First-principles data

[the study of doping limits (r²SCAN, against HSE06's band edges)] Ba3PtO4 (space group I4/mmm): p-type Fermi level limit above E_v = -0.07 eV
[r²SCAN+rVV10] CsGeSe2 (space group C2/m): density ρ = 4.29 g cm⁻³, energy relative to the most stable decomposition products = 45 meV atom⁻¹, crystal binding energy relative to isolated atoms = 3.40 eV/atom
[r2SCAN] ZnBeO2 (space group Pna21), (110)-oriented surface: surface energy σ = 1.31 J/m^2
[r²SCAN with spin-orbit coupling] half-Heusler ZrNiSn (space group F-43m), temperature: 300, doping: 20: conductivity effective mass at an electron concentration of 10²⁰ cm⁻³ and 300 K = 0.62 mₑ, peak thermoelectric power factor (PF) for electrons at 300 K with a constant relaxation time of 10 fs = 15.2 μW/(cm K²), n-type PF_max (best axis, 300 K, τ = 10 fs) = 15.2 μW/(cm K²), hole m*_cond at p = 10²⁰ cm⁻³ and 300 K = 0.99 mₑ, peak thermoelectric power factor (PF) for holes at 300 K with a constant relaxation time of 10 fs = 19.3 μW/(cm K²), maximum p-type power factor along the best axis at 300 K (τ = 10 fs) = 19.3 μW/(cm K²)